DFT results

BaCuIr4Sb3Sr (space group I212121, No. 24) was studied in LDA (VWN) (remark: doubtful: it includes the strain energy of another functional's geometry), where its Sr2Ir4CuSb3–Ba2Ir4CuSb3 mixing energy (P-4m2 endmembers as reference) equals 0.445 meV atom⁻¹.